Simulation summary

## I-precovered Rh(111) (2.5 I per nm²) with adsorbed CH3C(O)CHC(CH2)O, 1.57 nm² surface supercell
optB88-vdW//rev-vdW-DF2 results
remark: the same calculation in rev-vdW-DF2 missed its lab check on clean surfaces; the clean surface's cell may differ in width
adsorption energy difference from the bare surface (positive if weaker): -0.01 eV

## hydrogen interstitial in a-In2O3, q = -1, O–H group with O–In = 2.20, 2.50, 2.52 Å and H···O = 1.65 Å to the next O
DFT (r2SCAN) results
remark: a learned potential made the glass; this method's wavenumbers just missed their lab check
O-H stretching mode frequency (harmonic): 3139 1/cm
bond length d(O-H): 0.993 angstrom
q_Bader(H): 0.59 e

## the gas-phase dissociative ionization e⁻ + GeH2(CF3) → GeH(CF3)⁺ + H + 2 e⁻
ωB97M-V//ωB97X-D3(BJ) results
remark: not checked against measurements
0 K thermochemical threshold energy: 11.66 eV

## amorphous Al2O3 surface with an OH density of 7.2 nm⁻², MoO2Cl2 adsorbed on a full inhibitor layer of hexamethyldisilazane (bound by SiMe3(NHSiMe3) + H* → SiC3H9* + SiC3H11N; 2.7 per nm²), 10 Pa gas pressure, 1.11 nm² cell
transition-state theory on r2SCAN+rVV10 results
remark: not checked against measurements; one patch of a glass that a learned potential made; the slab has a lower form; with estimated vibrations
common logarithm of the fraction of sites occupied by the intact molecule at equilibrium at 400 °C, disregarding reactions: -9.7

## tetragonal rutile SnO2, N_O-F_O pair, charge 0, atom: Sn with 1 N at 2.00 Å, 4 O at 2.03 to 2.08 Å and 1 F at 2.27 Å, 2.0 Å from the defect
r2SCAN ΔSCF results
remark: such values missed their lab check, which had only other elements
Sn 3d core-level shift (CLS) referenced to the ideal bulk crystal: -0.12 eV
initial-state term of ΔEB(Sn 3d) (defective minus perfect crystal): -0.03 eV
final-state contribution to the Sn 3d core-level shift relative to the perfect crystal: -0.09 eV

## pair of neutral P and Ni atoms in vacuum, lowest electronic state found, relative to the separated-atom limit
scalar-relativistic CCSD(T) results
remark: not checked against measurements
interaction potential at an internuclear distance of 0.5 Å: 812.9 eV
interaction potential at an internuclear distance of 0.6 Å: 470.1 eV
interaction potential at an internuclear distance of 0.7 Å: 270.9 eV
interaction potential at an internuclear distance of 0.8 Å: 152.5 eV
interaction potential at an internuclear distance of 0.9 Å: 87.84 eV
interaction potential at an internuclear distance of 1 Å: 52.11 eV

## dried amorphous SiO2, with strained, exposed Si and 1.4 free OH per nm², Al atom (bonded to 2 C, and to O of the surface) of intact adsorbed AlMe3, coverage 0.69 per nm²
PBEsol ΔSCF on r2SCAN+rVV10 geometries results
remark: not checked against measurements; one small patch, and a learned potential made the glass; the surface is metastable, as it has a lower form; partly dissociated, with a bond stretched by over 18%; at best metastable, as a reacted form is lower
ΔBE(Al 2p3/2) vs. Al bonded to 3 C in AlMe3(g): 0.77 eV

## diamond cubic Si (space group Fd-3m), Ni on Si's site, charge -2, spin 1, about C3v symmetry, nucleus: Si with 4 Si at 2.34 to 2.36 Å, 3.95 Å from the atom with the most spin, mean of 3 alike
r2SCAN on HSE06 geometries results
atomic spin population (Voronoi partitioning): 0.003 electrons

## amorphous InGaZnO4 of low density (4.75 g/cm³), In atom (bonded to 5 O; 3.54 Å from the defect) at an O vacancy (charge +2; the missing O was bonded to 1 In and 3 Zn; nearest metals In at 2.0 Å, Zn at 2.0 Å, Zn at 2.3 Å, Zn at 3.1 Å and Zn at 3.2 Å)
DFT (r2SCAN) results
remark: not checked against measurements; a learned potential made the glass; without the cell's charged background, about 0.2 eV higher per unit of positive charge; with the core hole its sign may differ
initial-state indium 1s core-electron binding energy minus its mean value in the film without defects: 0.25 eV
initial-state In 1s core-level binding energy shift relative to the same atom in the defect-free structure: 0.08 eV

## inward diffusion of B at the Cu(111) surface, 2.0 B atoms/nm², from its most stable site on the surface to that up to 2.15 Å deep
BEEF-vdW + harmonic transition-state theory on rescaled rev-vdW-DF2 geometries and vibrations results
remark: not checked against measurements
log₁₀(k/s⁻¹) at 200 °C: 10.6
log₁₀(k/s⁻¹) at 300 °C: 11.0
log₁₀(k/s⁻¹) at 400 °C: 11.3

## rutile TiO2 with 1 Ti replaced by P and 1 O by N in a supercell of 8 formula units, most stable configuration found, cell and ions fully relaxed, P1 symmetry, ideal rutile axes (a ≤ b)
DFT (PBEsol) results
remark: the same calculation in r2SCAN+rVV10 missed its lab check; the cell is polar, so this may be a frozen ferroelectric's response; undoped rutile TiO2 comes out much too soft
soft TO mode frequency for E ∥ a: 97 1/cm
frequency of the soft mode polarized along b: 98 1/cm
polar soft-mode frequency ωSM along c: 156 1/cm
proportion of the ionic dielectric response along a arising from the soft phonon: 0.10
soft-mode fraction of the ionic dielectric tensor component ε_ion,bb: 0.19
soft-mode share of the c-axis lattice permittivity: 0.24

## grain-boundary Ge in bcc Mo, S3 (111)[1-10] symmetric tilt boundary, one solute per 0.69 nm² of boundary area
DFT (r2SCAN) results
remark: only its sign was checked against measurements
solute-induced change in the work of separation per solute atom in the Rice-Wang model, lowest-energy site on either fracture surface (negative = embrittling): -0.95 eV
change in the Griffith work of interfacial separation due to the solute (most stable site on either fracture surface): -0.22 J/m²

## Si-O bond breaking by OH⁻(aq) in SiO2 modeled as a SiF3-OSiF3 cluster, associative pathway, 3 additional explicit waters, etchant concentration 1 mol/L
LC-ωPBE-D3(BJ)/SMD//B3LYP-D4 results
remark: this method missed its lab check
Gibbs free energy of the reactant complex relative to the separated reactants at 25 °C: 47.6 kJ mol⁻¹
free energy of the adduct intermediate relative to the isolated reactants at 25 °C: -96.5 kJ mol⁻¹
ΔG‡(TS2) with respect to the separated reactants for Si–O bond scission at 25 °C: -45.7 kJ mol⁻¹
free energy of the product complex with respect to the isolated reactants at 25 °C: -94.2 kJ mol⁻¹

## Ag (space group Fm-3m, #225), F–vacancy complex, F coordination: 12 Ag, incl. E_f(vacancy), F source: HF, H2 released
PBEsol on rescaled r2SCAN geometries results
remark: not checked against measurements
E_sol (no ZPE): 1.52 eV

## Ru (space group P63/mmc), free-standing 0.94 nm diameter [2-1-10] nanowire, 14 atoms per repeat
RPBE on rescaled r2SCAN geometries results
remark: functionals differ widely on its moments; its moments gain little, and may vanish with more k-points
maximum atomic magnetic moment: 0.00 μ_B

## amorphous indium gallium oxide (1:1 In:Ga) with one O replaced by Cl, site-averaged
hybrid DFT (HSE06) results
remark: a learned potential made the glass; not checked against measurements; the sites that gave a value needn't be typical
reaction energy for filling the oxygen vacancy with ½Cl2 (charge state 0 → +1, Fermi level at the CBM, negative if favorable): -1.72 eV

## loss of Cl⁻ from BOCl on gas-phase electron attachment to leave neutral BO
ωB97M-V//ωB97X-D3(BJ) results
remark: not checked against measurements
0 K thermochemical threshold energy: 1.68 eV

## W adatom on W(110) (bcc), bulk-truncated surface
DFT (r2SCAN) results
remark: this method missed its lab check
Em (∥ [001]): 0.96 eV
activation energy Q for diffusion in the [001] direction, including formation and migration: 2.27 eV
migration energy Em for motion across [001]: 0.96 eV
diffusion activation energy EA ⊥ [001] (formation plus migration): 2.27 eV

## hydrolysis of the Si-Si bond in Si(OH)F2-SiH3 (a cluster model of silicon) in aqueous solution, associative pathway in pure water, 3 extra explicit H2O
ωB97M-V/SMD//B3LYP-D4 results
remark: this method missed its lab check
gas-phase electronic component of the free-energy barrier at 25 °C: 124.4 kJ mol⁻¹
implicit solvation contribution to the free energy barrier at 25 °C: -75.5 kJ mol⁻¹
zero-point energy contribution to the Gibbs free energy of activation at 25 °C: 0.9 kJ mol⁻¹
thermal enthalpy contribution to ΔG‡ at 25 °C: -1.9 kJ mol⁻¹
−TΔ‡S (25 °C): 45.6 kJ mol⁻¹

## corundum-type Ga2O3, Ta_i center
hybrid DFT (HSE06) results
remark: a lower state may be missing; spin-orbit coupling matters here, and is left out; less sure for a partly filled d or f shell; an unsure finite-size correction; the host's gap may be too narrow; this method missed its lab check
transition level (5+/3+) above Ev: 3.21 eV
transition level (5+/3+) below Ec: 1.43 eV

## reaction GeF(OH)2(g) + e⁻ → GeF(OH)⁻(g) + OH(g)
CCSD(T)//ωB97X-D3(BJ) results
remark: not checked against measurements
0 K thermochemical threshold energy: 1.63 eV

## CHCHCHCHCCHCHCH* dissociation into CHCHCHCHC* and CHCHCH* on the Al-terminated θ-CuAl2(001) surface
harmonic transition-state theory on optB88-vdW//rev-vdW-DF2 results
remark: the same calculation in rev-vdW-DF2 missed its lab check on barriers; the surface itself rearranges
log10 of the forward rate constant in s⁻¹ at 200 °C: 3.1
log10 of the forward rate constant in s⁻¹ at 300 °C: 4.8
log10 of the forward rate constant in s⁻¹ at 400 °C: 6.0
log10 of the reverse rate constant in s⁻¹ at 300 °C, per site at unit coverages: 2.0

## gaseous TeO2Cl2, name: dichlorodioxotellurium
B2GP-PLYP-D3(BJ)//ωB97X-D3(BJ) results
remark: not checked against measurements
vertical ionization energy: 11.87 eV
IE_ad: 11.18 eV
electron affinity at the fixed neutral geometry: 2.21 eV
E(neutral) − E(anion) at the anion's equilibrium geometry: 5.64 eV

## β-Si3N4(0001) surface with 6.0 NH2 and 6.0 NH groups per nm², C atom (in C5H5Mg; bonded to H and 2 C; one of 3 alike) of the adsorbed product of the step N-H* + MgCp2 → N-Mg(C5H5)* + CpH, adsorbate coverage of 0.67 per nm²
PBEsol ΔSCF on r2SCAN+rVV10 geometries results
remark: not checked against measurements; the product may have lower forms
ΔBE(C 1s) vs. C bonded to H, 2 C and Mg in MgCp2(g): -2.34 eV